Al in place of one Si atom 0.5 Å below the Si-terminated tetragonal MoSi2(112) surface
functional: rev-vdW-DF2
vertical position of Al above the clean surface's outermost atoms: -0.28 angstrom
Al offset from the lattice site: 0.19 angstrom
nearest Al–Si separation: 2.58 angstrom
nearest Al–Mo separation: 2.69 angstrom
atoms-in-molecules (AIM) charge of aluminum: 1.28 e
max. host atom displacement: 0.16 angstrom

Al in place of one Rh atom in the top plane of the Rh(111) surface
functional: rev-vdW-DF2
vertical position of Al above the clean surface's outermost atoms: 0.04 angstrom
Al offset from the lattice site: 0.04 angstrom
nearest Al–Rh separation: 2.68 angstrom
atoms-in-molecules (AIM) charge of aluminum: 1.62 e
max. host atom displacement: 0.02 angstrom